First-principles data

gallium zinc oxide (amorphous, 5 Ga per 1 Zn), O atom (bonded to 2 Ga and 2 Zn; 2.95 Å from the defect) at an O vacancy (charge 0; the missing O was bonded to 3 Ga; nearest metals Ga at 1.4 Å, Ga at 1.6 Å, Ga at 2.0 Å, Ga at 2.8 Å and Zn at 3.1 Å) by r²SCAN (remark: not checked against measurements; a learned potential made the glass; with the core hole its sign may differ) => initial-state oxygen 1s core-electron binding energy minus its mean value in the film without defects -0.12 eV, initial-state oxygen 1s core-electron binding energy minus that of the same atom without the defect -0.23 eV
bond scission in SiH₃* yielding SiH₂* + H* on Si-terminated HfSi(210) (axes chosen so that b < c < a) by RPBE//rev-vdW-DF2 (remark: not checked against measurements) => reaction energy for separately adsorbed reactants and products 0.07 eV